Computed values

HSE06 with spin-orbit coupling gives MoSi$_2$ (molybdenum disilicide) in P6$_3$/mmc a calculated band-gap energy of 0.00 eV. HSE06 gives OsAlP in Aea2 a calculated band-gap energy of 1.22 eV. HSE06 predicts that InGa2N3 in P61 has a calculated band-gap energy of 2.12 eV. G0W0 with spin-orbit coupling predicts that β-cristobalite-type GeO2 in I-42d has a calculated band-gap energy of 7.29 eV. In the lab, GeO2 (rutile, P42/mnm) shows a band gap of 4.68 eV. r²SCAN predicts that LiAlW$_2$Si$_3$N$_8$ in P6$_3$/mmc has a calculated band-gap energy of 2.11 eV. GW (G₀W₀@r2SCAN) predicts that BaGa3AlThN6 in P1 (start: r²SCAN) has a calculated band-gap energy of 3.61 eV. HSE06 predicts that CdAsP in I2$_1$2$_1$2$_1$ has a calculated band-gap energy of 1.16 eV. HSE06 gives Ba$_3$PdO$_4$ in Cmcm a calculated band-gap energy of 2.02 eV. r²SCAN predicts that LiLaPt$_2$O$_6$ in Pmn2$_1$ has a calculated band-gap energy of 0.86 eV. r²SCAN predicts that Sm$_2$Ge$_2$O$_7$ (samarium pyrogermanate) in Fd-3m (remark: 4f levels left out) has a calculated band-gap energy of 3.58 eV. HSE06 predicts that Bi2ZnO2F4 in P21/c has a calculated band-gap energy of 4.26 eV. r2SCANh gives MgCdSb$_2$ in P2$_1$/c a calculated band-gap energy of 1.12 eV. HSE06 gives FeRuSi$_2$ in P2$_1$ a calculated band-gap energy of 0.27 eV. HSE06 gives KLiCrO$_4$ in Cc a calculated band-gap energy of 4.39 eV. HSE06 gives Be$_2$PtS$_3$ in P-4m2 a calculated band-gap energy of 2.45 eV. HSE06 predicts that Mg$_{11}$HgAs$_8$ in C2 has a calculated band-gap energy of 1.66 eV.